{"formula": "Ga interstitial in carbon-doped oxide (SiCOH) with CH3:Si = 2:3", "case": "q = +1, ensemble mean over amorphous models, lowest-energy site in each", "xc": "r²SCAN", "remark": "this method missed its lab check; the glass is a bond-switching model", "nearest-neighbor distance of Ga [Å]": 2.38}
{"formula": "amorphous In-Ga-Zn oxide (In:Ga:Zn = 2:1:2)", "case": "In atom (bonded to 6 O; 3.63 Å from the defect) at interstitial H (charge -1; as H on metal; nearest metals Ga at 1.6 Å, Ga at 2.1 Å, Zn at 2.9 Å, Ga at 3.2 Å and Ga at 3.2 Å)", "xc": "LAK on r2SCAN geometries", "remark": "such values missed their lab check, which had only other elements; a learned potential made the glass; usually not the lowest form at this charge", "¹¹⁵In NMR quadrupolar coupling parameter C_Q [MHz]": -109}
{"formula": "Al(CH3)3 on a clean Nb(110) slab", "case": "molecular adsorption, coverage 0.81 nm⁻²", "xc": "r2SCAN+rVV10", "remark": "this method missed its lab check; counts from the monomer, though the vapour can be largely dimers; at best metastable, as a reacted form is lower in r2SCAN+rVV10", "adsorption energy (negative if bound) [eV]": -2.43}
{"formula": "wurtzite Al0.75Sc0.25N doped with 8.33% In on the cation sites", "case": "0 GPa, one Al32Sc12In4N48 quasirandom supercell, spatially uniform +P to −P switching through P6_3/mmc", "xc": "r2SCAN+rVV10", "mean displacement of the anion sublattice relative to the cation sublattice [Å]": 1.132, "path-averaged effective charge of an anion [e]": -2.99}